Relaxed structures from a DFT study of the Ga vacancy at the P core of the Lomer edge dislocation in GaP (F-43m)

They can include metastable forms and reference structures, such as a clean host or a free molecule. Learned potentials proposed many of the starting structures, and made any amorphous part.

The defect in the dipole's cell (Ga279P280, charge +3), relaxed in r2SCAN:
559
Lattice="19.1433 -19.3605 -1.9294 19.1434 19.3605 1.9258 0 0 15.4207" pbc="T T T"
Ga 19.172 -17.298 -0.004
P 17.36 -15.866 -0.004
P 21.184 -15.913 -0.005
Ga 19.658 -11.764 -0.008
Ga 23.497 -11.8 -0.007
Ga 15.91 -11.671 -0.005
Ga 12.129 -11.527 -0.003
P 21.594 -10.382 -0.009
P 25.491 -10.448 -0.008
P 10.187 -10.28 -0.003
P 14.062 -10.281 -0.003
P 17.816 -10.328 -0.008
Ga 8.282 -6.43 0.003
Ga 12.119 -6.435 -0.002
Ga 15.876 -6.308 -0.009
Ga 19.606 -6.208 -0.007
Ga 23.455 -6.196 -0.009
Ga 27.38 -6.117 -0.008
Ga 31.327 -6.123 -0.005
P 10.203 -5.185 0.001
P 6.462 -5.022 0.008
P 13.943 -5.026 -0.006
P 17.66 -4.838 -0.006
P 21.479 -4.805 -0.005
P 25.359 -4.755 -0.01
P 33.355 -4.772 -0.005
P 29.355 -4.647 -0.007
Ga 8.982 -1.207 0.005
Ga 11.43 -1.21 -0.002
Ga 5.323 -0.784 0.002
Ga 15.105 -0.787 -0.003
Ga 1.478 -0.712 0
Ga 18.963 -0.7 -0.002
Ga 35.895 -0.674 -0.003
Ga 22.87 -0.588 0.03
Ga 26.752 -0.55 0.011
Ga 31.978 -0.603 0.003
Ga 24.525 2.608 1.777
P 18.802 -18.643 1.925
Ga 17.586 -14.507 1.924
Ga 21.4 -14.545 1.922
P 23.41 -13.198 1.921
P 19.541 -13.133 1.92
P 15.834 -12.993 1.924
Ga 10.193 -8.985 1.922
Ga 14.064 -8.985 1.922
Ga 17.829 -8.987 1.919
Ga 21.604 -8.991 1.919
Ga 25.486 -9.016 1.92
Ga 29.349 -9.026 1.922
P 8.265 -7.717 1.931
P 12.132 -7.726 1.924
P 15.934 -7.627 1.919
P 19.694 -7.579 1.919
P 23.533 -7.601 1.918
P 27.418 -7.553 1.92
Ga 10.199 -3.915 1.929
Ga 6.557 -3.716 1.938
Ga 13.854 -3.714 1.92
Ga 17.479 -3.481 1.921
Ga 21.302 -3.424 1.92
Ga 25.225 -3.362 1.917
Ga 33.499 -3.385 1.925
Ga 29.361 -3.223 1.921
P 11.946 -2.454 1.924
P 8.461 -2.446 1.929
P 4.915 -2.121 1.93
P 15.505 -2.127 1.924
P 19.291 -2.054 1.921
P 23.163 -1.998 1.916
P 35.571 -2.033 1.925
P 27.15 -1.915 1.917
P 31.573 -1.938 1.925
Ga 7.873 1.838 1.927
Ga 12.553 1.829 1.926
Ga 3.891 2.022 1.925
Ga 16.55 2.02 1.925
Ga 20.457 2.082 1.918
Ga 34.529 2.114 1.923
P 27.669 2.392 1.94
Ga 31.033 2.552 1.929
P 10.21 2.99 1.925
P 5.998 3.331 1.924
P 14.427 3.324 1.927
P 18.405 3.447 1.924
P 22.252 3.548 1.911
P 32.943 3.782 1.926
P 29.203 3.93 1.931
Ga 8.268 7.426 1.923
Ga 12.139 7.423 1.925
Ga 16.049 7.555 1.926
Ga 19.879 7.597 1.923
Ga 23.621 7.704 1.897
Ga 27.391 7.83 1.892
P 10.204 8.891 1.923
P 14.059 8.908 1.925
P 17.949 8.976 1.927
P 21.72 9.036 1.929
P 25.471 9.09 1.931
Ga 16.111 13.149 1.926
Ga 19.961 13.135 1.928
Ga 23.677 13.05 1.934
P 18.092 14.534 1.926
P 21.899 14.521 1.929
P 24.725 0.975 3.714
Ga 19.66 -11.764 3.848
Ga 23.498 -11.8 3.848
Ga 12.122 -11.555 3.832
P 21.595 -10.381 3.847
P 25.493 -10.448 3.848
P 10.192 -10.288 3.843
P 14.053 -10.294 3.838
P 17.817 -10.328 3.847
Ga 15.876 -6.309 3.846
Ga 19.607 -6.208 3.846
Ga 23.456 -6.196 3.845
Ga 27.38 -6.117 3.847
Ga 31.328 -6.123 3.85
P 13.942 -5.028 3.849
P 17.659 -4.839 3.848
P 21.479 -4.805 3.842
P 25.359 -4.754 3.844
P 29.356 -4.647 3.848
Ga 18.965 -0.7 3.844
Ga 31.986 -0.605 3.848
Ga 22.894 -0.549 3.779
Ga 26.737 -0.534 3.811
P 20.787 0.739 3.842
P 28.336 1.271 3.768
Ga 18.147 4.81 3.849
Ga 21.927 4.854 3.839
Ga 29.303 5.28 3.846
P 23.657 6.393 3.84
P 27.402 6.535 3.813
P 31.235 6.508 3.819
Ga 19.183 -17.298 3.853
P 17.378 -15.865 3.853
P 21.192 -15.913 3.851
Ga 15.912 -11.672 3.852
Ga 8.284 -6.434 3.861
Ga 12.119 -6.438 3.853
P 10.203 -5.187 3.856
P 6.465 -5.024 3.864
P 33.355 -4.772 3.855
Ga 8.979 -1.214 3.859
Ga 11.435 -1.218 3.851
Ga 5.325 -0.785 3.857
Ga 15.105 -0.79 3.851
Ga 1.48 -0.712 3.856
Ga 35.899 -0.674 3.852
P 7.437 0.511 3.854
P 12.989 0.5 3.856
P 3.526 0.675 3.854
P 16.905 0.672 3.853
P 34.075 0.783 3.854
P 30.555 1.281 3.864
Ga 10.206 4.463 3.852
Ga 6.159 4.72 3.852
Ga 14.249 4.713 3.853
Ga 33.047 5.089 3.86
Ga 25.58 5.185 3.949
P 8.248 5.977 3.851
P 12.162 5.974 3.852
P 16.139 6.156 3.853
P 19.992 6.235 3.854
Ga 14.07 10.339 3.853
Ga 17.95 10.361 3.856
Ga 21.725 10.368 3.859
Ga 25.479 10.383 3.854
P 16.026 11.75 3.855
P 23.612 11.736 3.862
P 12.141 11.803 3.852
P 19.863 11.77 3.858
Ga 18.281 15.904 3.855
Ga 22.09 15.875 3.857
P 20.279 17.3 3.854
Ga 21.317 -3.401 5.748
P 23.177 -1.951 5.723
P 27.159 -1.88 5.746
Ga 24.16 2.113 5.742
Ga 27.715 2.568 5.736
P 18.796 -18.642 5.78
Ga 17.595 -14.504 5.78
Ga 21.405 -14.544 5.778
P 23.413 -13.197 5.777
P 19.548 -13.13 5.777
P 15.844 -12.992 5.782
Ga 10.196 -8.998 5.784
Ga 14.06 -8.996 5.77
Ga 17.829 -8.987 5.774
Ga 21.605 -8.99 5.774
Ga 25.486 -9.014 5.775
Ga 29.35 -9.024 5.777
P 8.27 -7.725 5.786
P 12.131 -7.733 5.778
P 15.929 -7.633 5.77
P 19.694 -7.578 5.772
P 23.533 -7.598 5.773
P 27.418 -7.551 5.775
Ga 10.2 -3.923 5.786
Ga 6.556 -3.72 5.795
Ga 13.854 -3.721 5.778
Ga 17.48 -3.482 5.774
Ga 33.495 -3.377 5.782
Ga 25.229 -3.336 5.757
Ga 29.363 -3.208 5.766
P 8.464 -2.451 5.785
P 11.944 -2.457 5.781
P 4.917 -2.122 5.785
P 15.503 -2.13 5.78
P 19.291 -2.05 5.771
P 35.57 -2.031 5.78
P 31.57 -1.926 5.779
Ga 7.875 1.837 5.782
Ga 12.541 1.828 5.781
Ga 3.896 2.022 5.781
Ga 16.523 2.016 5.78
Ga 20.386 2.07 5.776
Ga 34.549 2.117 5.784
Ga 31.03 2.572 5.803
P 10.208 2.991 5.78
P 6.003 3.331 5.78
P 14.412 3.324 5.782
P 18.368 3.446 5.779
P 22.19 3.505 5.769
P 25.759 3.752 5.759
P 32.965 3.772 5.787
P 29.363 4.101 5.795
Ga 8.269 7.426 5.779
Ga 12.141 7.423 5.78
Ga 16.054 7.553 5.782
Ga 19.886 7.59 5.786
Ga 23.638 7.695 5.806
Ga 27.394 7.822 5.783
P 10.206 8.89 5.779
P 14.062 8.907 5.781
P 17.956 8.972 5.784
P 21.729 9.026 5.786
P 25.478 9.085 5.779
Ga 23.679 13.048 5.792
Ga 16.112 13.149 5.784
Ga 19.962 13.135 5.787
P 18.094 14.533 5.784
P 21.901 14.519 5.786
Ga 19.179 -17.297 7.707
P 17.373 -15.864 7.707
P 21.19 -15.913 7.705
Ga 19.665 -11.761 7.704
Ga 23.5 -11.797 7.704
Ga 15.919 -11.668 7.709
Ga 12.145 -11.523 7.716
P 21.599 -10.377 7.704
P 25.494 -10.444 7.704
P 10.2 -10.279 7.72
P 14.074 -10.273 7.71
P 17.824 -10.323 7.705
Ga 12.112 -6.457 7.718
Ga 8.287 -6.445 7.72
Ga 15.87 -6.318 7.701
Ga 19.61 -6.2 7.693
Ga 23.457 -6.185 7.695
Ga 27.38 -6.109 7.698
Ga 31.324 -6.118 7.703
P 10.204 -5.194 7.714
P 6.468 -5.031 7.72
P 13.934 -5.039 7.707
P 17.654 -4.842 7.702
P 21.482 -4.788 7.682
P 33.353 -4.768 7.709
P 25.36 -4.74 7.689
P 29.353 -4.638 7.698
Ga 8.973 -1.219 7.716
Ga 11.434 -1.222 7.709
Ga 5.322 -0.784 7.713
Ga 15.097 -0.791 7.706
Ga 1.475 -0.711 7.711
Ga 18.947 -0.707 7.703
Ga 22.834 -0.653 7.69
Ga 35.883 -0.67 7.707
Ga 26.774 -0.571 7.695
Ga 31.939 -0.578 7.707
P 7.437 0.51 7.709
P 12.981 0.5 7.71
P 3.524 0.675 7.709
P 16.893 0.671 7.707
P 20.769 0.723 7.701
P 24.659 0.806 7.682
P 34.056 0.788 7.708
P 28.231 1.293 7.685
P 30.472 1.287 7.712
Ga 10.206 4.464 7.708
Ga 6.161 4.72 7.707
Ga 14.25 4.713 7.709
Ga 18.151 4.809 7.709
Ga 21.96 4.848 7.706
Ga 25.657 5.088 7.727
Ga 33.056 5.091 7.716
Ga 29.352 5.356 7.724
P 8.25 5.978 7.707
P 12.163 5.975 7.708
P 16.142 6.155 7.71
P 20.009 6.222 7.709
P 23.718 6.353 7.713
P 27.417 6.556 7.716
P 31.284 6.558 7.708
Ga 14.071 10.339 7.709
Ga 17.953 10.358 7.713
Ga 21.731 10.359 7.722
Ga 25.486 10.372 7.717
P 16.028 11.748 7.712
P 23.618 11.729 7.716
P 12.141 11.804 7.707
P 19.868 11.765 7.714
Ga 18.281 15.906 7.712
Ga 22.091 15.873 7.714
P 20.28 17.299 7.71
P 18.795 -18.643 9.634
Ga 17.593 -14.504 9.633
Ga 21.404 -14.544 9.632
P 23.412 -13.197 9.631
P 19.547 -13.131 9.631
P 15.842 -12.993 9.634
Ga 14.058 -8.996 9.649
Ga 17.833 -8.98 9.63
Ga 21.607 -8.982 9.63
Ga 25.486 -9.008 9.63
Ga 29.348 -9.021 9.632
P 15.928 -7.632 9.637
P 19.699 -7.566 9.628
P 23.534 -7.588 9.628
P 27.417 -7.544 9.629
Ga 10.198 -3.92 9.64
Ga 6.554 -3.718 9.646
Ga 13.852 -3.719 9.628
Ga 17.473 -3.484 9.63
Ga 21.292 -3.437 9.625
Ga 25.225 -3.358 9.626
Ga 33.488 -3.371 9.635
Ga 29.359 -3.215 9.629
P 11.942 -2.456 9.641
P 8.461 -2.45 9.645
P 4.914 -2.122 9.639
P 15.499 -2.128 9.634
P 19.283 -2.057 9.63
P 23.147 -2.013 9.622
P 35.565 -2.03 9.634
P 27.156 -1.914 9.625
P 31.56 -1.922 9.635
Ga 7.873 1.837 9.638
Ga 12.539 1.829 9.637
Ga 3.894 2.022 9.636
Ga 16.519 2.016 9.635
Ga 20.38 2.062 9.631
Ga 24.163 2.124 9.616
Ga 34.539 2.119 9.635
Ga 27.694 2.569 9.643
Ga 31.004 2.566 9.643
P 10.206 2.991 9.636
P 6.001 3.331 9.634
P 14.41 3.324 9.637
P 18.366 3.443 9.636
P 22.184 3.496 9.632
P 32.947 3.764 9.638
P 29.349 4.106 9.644
Ga 8.27 7.428 9.635
Ga 12.141 7.424 9.636
Ga 16.055 7.554 9.637
Ga 19.894 7.586 9.639
P 10.206 8.893 9.635
P 14.063 8.908 9.636
P 17.96 8.968 9.639
P 21.741 9.015 9.645
P 25.478 9.082 9.646
Ga 23.683 13.04 9.65
Ga 19.965 13.131 9.643
Ga 16.111 13.152 9.638
P 18.096 14.531 9.639
P 21.905 14.514 9.641
Ga 10.183 -9.021 9.672
P 8.269 -7.73 9.65
P 12.12 -7.746 9.653
P 25.753 3.767 9.663
Ga 23.647 7.673 9.651
Ga 27.404 7.833 9.657
P 24.657 0.793 11.538
Ga 19.181 -17.298 11.561
P 17.374 -15.865 11.56
P 21.19 -15.913 11.56
Ga 19.658 -11.762 11.558
Ga 23.497 -11.797 11.558
Ga 15.908 -11.671 11.561
Ga 12.111 -11.557 11.597
P 21.594 -10.378 11.556
P 25.491 -10.444 11.557
P 14.046 -10.297 11.58
P 17.815 -10.325 11.557
Ga 8.283 -6.433 11.571
Ga 12.12 -6.437 11.565
Ga 15.876 -6.307 11.558
Ga 19.61 -6.203 11.562
Ga 23.458 -6.187 11.561
Ga 27.38 -6.11 11.56
Ga 31.324 -6.118 11.561
P 10.203 -5.187 11.569
P 6.463 -5.023 11.573
P 13.942 -5.026 11.559
P 17.659 -4.836 11.561
P 21.481 -4.795 11.566
P 33.352 -4.768 11.56
P 25.361 -4.742 11.563
P 29.354 -4.64 11.561
Ga 8.977 -1.212 11.573
Ga 11.429 -1.215 11.566
Ga 5.321 -0.784 11.568
Ga 15.095 -0.79 11.561
Ga 1.474 -0.711 11.565
Ga 18.947 -0.708 11.56
Ga 22.83 -0.658 11.556
Ga 35.882 -0.67 11.561
Ga 26.776 -0.571 11.553
Ga 31.935 -0.576 11.565
P 7.433 0.51 11.565
P 12.982 0.502 11.565
P 3.522 0.674 11.563
P 16.893 0.67 11.562
P 20.768 0.722 11.559
P 34.055 0.787 11.561
P 28.227 1.296 11.599
P 30.468 1.287 11.57
Ga 10.205 4.464 11.564
Ga 6.16 4.721 11.562
Ga 14.249 4.713 11.565
Ga 18.151 4.81 11.564
Ga 21.963 4.846 11.569
Ga 25.653 5.073 11.626
Ga 33.052 5.091 11.56
Ga 29.345 5.353 11.571
P 8.249 5.978 11.562
P 12.162 5.975 11.564
P 16.141 6.155 11.565
P 20.009 6.221 11.565
P 23.719 6.349 11.58
P 27.408 6.548 11.589
P 31.279 6.555 11.572
Ga 14.069 10.341 11.563
Ga 17.952 10.361 11.564
Ga 21.735 10.35 11.578
Ga 25.488 10.363 11.582
P 16.027 11.75 11.563
P 23.62 11.723 11.577
P 12.139 11.808 11.562
P 19.872 11.76 11.569
Ga 18.277 15.908 11.564
Ga 22.088 15.874 11.567
P 20.278 17.3 11.563
P 18.8 -18.643 13.489
Ga 17.581 -14.506 13.488
Ga 21.398 -14.545 13.487
P 23.408 -13.197 13.486
P 19.538 -13.132 13.486
P 15.826 -12.994 13.489
Ga 10.195 -8.985 13.495
Ga 14.064 -8.985 13.491
Ga 17.829 -8.986 13.485
Ga 21.604 -8.99 13.485
Ga 25.485 -9.014 13.486
Ga 29.349 -9.024 13.487
P 8.265 -7.718 13.498
P 12.132 -7.725 13.492
P 15.934 -7.626 13.486
P 19.694 -7.578 13.486
P 23.532 -7.598 13.484
P 27.417 -7.551 13.485
Ga 10.198 -3.914 13.495
Ga 6.556 -3.715 13.502
Ga 13.853 -3.714 13.485
Ga 17.479 -3.479 13.489
Ga 21.31 -3.414 13.5
Ga 33.494 -3.376 13.488
Ga 25.231 -3.341 13.495
Ga 29.364 -3.212 13.492
P 11.946 -2.453 13.494
P 8.46 -2.447 13.5
P 4.914 -2.121 13.495
P 15.504 -2.125 13.49
P 19.291 -2.05 13.491
P 23.169 -1.973 13.512
P 35.568 -2.031 13.489
P 27.166 -1.889 13.499
P 31.568 -1.926 13.491
Ga 7.872 1.838 13.492
Ga 12.542 1.829 13.492
Ga 3.894 2.021 13.491
Ga 16.523 2.016 13.49
Ga 20.39 2.072 13.485
Ga 24.187 2.118 13.46
Ga 34.544 2.117 13.485
Ga 27.682 2.584 13.542
Ga 31.02 2.574 13.481
P 10.206 2.99 13.492
P 6 3.331 13.489
P 14.413 3.324 13.493
P 18.368 3.444 13.491
P 22.194 3.501 13.498
P 32.958 3.769 13.487
P 29.353 4.098 13.499
Ga 8.267 7.428 13.489
Ga 12.14 7.424 13.49
Ga 16.052 7.554 13.491
Ga 19.885 7.596 13.486
Ga 23.653 7.658 13.515
P 10.204 8.893 13.489
P 14.06 8.908 13.49
P 17.954 8.974 13.49
P 21.744 9.008 13.505
P 29.299 9.031 13.533
P 25.477 9.071 13.514
Ga 23.679 13.048 13.499
Ga 19.96 13.135 13.492
Ga 16.109 13.152 13.491
P 18.092 14.534 13.491
P 21.899 14.519 13.494
P 25.743 3.781 13.602
Ga 27.355 7.747 13.571
P 7.433 0.512 15.42
P 12.99 0.502 15.42
P 3.524 0.675 15.419
P 16.905 0.672 15.418
P 20.786 0.734 15.416
P 34.07 0.783 15.415
P 24.713 0.89 15.445
P 30.543 1.281 15.419
Ga 10.204 4.463 15.419
Ga 6.157 4.72 15.417
Ga 14.247 4.713 15.421
Ga 18.142 4.81 15.419
Ga 21.927 4.887 15.421
Ga 33.035 5.089 15.411
Ga 29.258 5.301 15.442
P 8.246 5.978 15.416
P 12.16 5.975 15.419
P 16.136 6.156 15.42
P 19.98 6.24 15.413
P 23.723 6.331 15.444
Ga 14.069 10.34 15.418
Ga 17.949 10.361 15.418
Ga 21.722 10.366 15.419
Ga 25.478 10.382 15.426
P 16.025 11.75 15.418
P 23.61 11.736 15.426
P 12.14 11.805 15.417
P 19.862 11.77 15.419
Ga 18.278 15.906 15.419
Ga 22.088 15.876 15.421
P 20.277 17.3 15.419
P 28.322 1.282 15.517
P 27.268 6.4 15.506
P 31.215 6.5 15.457
Ga 25.499 4.819 15.762
